Computed values

Formula  Symmetry  Case  Functional  Remark  Result
bond cleavage in MoO(NH)Cl2* yielding MoO(NH)Cl* and Cl* on the Mo/N-terminated (001) facet of β-phase Mo2N  -  -  harmonic transition-state theory on RPBE//rev-vdW-DF2  the program warned about an electronic state  log10(kf/s⁻¹) at 200 °C 9.3; log10(kf/s⁻¹) at 300 °C 9.9; log10(kf/s⁻¹) at 400 °C 10.4; log10 of the reverse rate constant in s⁻¹ at 300 °C, per site at unit coverages 11.8
RhAl  Pm-3m  antisite disorder, long-range order parameter 0.75, where 1 is ordered and 0 random, atoms at rest, averaged over directions  LDA + Kubo-Greenwood on PBEsol geometries  not checked against measurements  residual resistivity ρ0 178 μΩ cm
HfO2  Pca21  N on O's site, on the 4a site with 3 Hf + 1 O neighbours at a mean 2.21 Å  r2SCAN with HSE06 band edges  a further charge may be stable; a charge may not be stable; the carriers may be the host's own; this method missed its lab check  highest stable charge q 5 e
isolated He⁰–Si⁰ atom pair  -  ΔE = E_pair − ΣE_atom, lowest electronic state identified  scalar-relativistic MP2  not checked against measurements  interaction energy ΔE_int at 0.6 Å 66.64 eV; interaction energy ΔE_int at 0.7 Å 39.57 eV; interaction energy ΔE_int at 0.8 Å 23.70 eV; interaction energy ΔE_int at 0.9 Å 14.38 eV; interaction energy ΔE_int at 1 Å 8.882 eV; interaction energy ΔE_int at 1.1 Å 5.632 eV
clean Si-Co-Si trilayer-terminated CoSi2(111)  -  Ta atom (in Cl3Ta; bonded to 3 Cl, and to 4 Si and 3 Co of the surface) of reacted TaCl5 (split into Cl3Ta (on Co and Si), Cl (on Si) and Cl (on Co and Si)), surface coverage 0.91 nm⁻²  r2SCAN ΔSCF on r2SCAN+rVV10 geometries  its lab check passed, but had no case like this; its calibration, in a metal, may not carry over; other products may be lower; less sure for a transition metal in a compound  BE(Ta 4f7/2) relative to the Fermi edge with single-line experimental calibration 23.39 eV
clean a-InGaZnO4 slab  -  O atom (bonded to C, and to Zn of the surface) of intact adsorbed HCOOH, surface coverage 0.86 nm⁻²  r2SCAN ΔSCF on r2SCAN+rVV10 geometries  its lab check passed, but had no case like this; one small patch, and a learned potential made the glass; at best metastable, as a reacted form is lower  initial-state contribution to the O 1s core-level shift relative to the substrate peak 1.46 eV
a-SiO2 with a surface OH coverage of 4.1 per nm²  -  reaction Ru(tmm)(CO)3 → Ru(tmm)(CO)2* + CO (Ru(tmm)(CO)3 = tricarbonyl(trimethylenemethane)ruthenium) at a full inhibitor layer of pivalic acid (bound by tBuCOOH + OH* → C5H9O2* + H2O; 2.8 per nm²), cell footprint 1.45 nm², gas pressure set to 10 Pa  transition-state theory on optB88-vdW//r2SCAN+rVV10  not checked against measurements; one patch of a glass that a learned potential made; the slab has a lower form; with estimated vibrations  log10 of the first-order rate constant for reaction of the adsorbed species, in s⁻¹, at 250 °C -12.1
[Y(H2O)8]^3+ + C6H4O2^2- = [Y(C6H4O2)(H2O)6]^+ + 2 H2O (aqueous)  -  ligand, in any protonation state: catecholate  r2SCAN-D4/SMD//B3LYP-D4 with 12 explicit outer waters  the same calculation in ωB97M-V/SMD missed its lab check; the method's mean absolute error on like measurements is 1.9 log units  log K for binding at 25 °C 16.1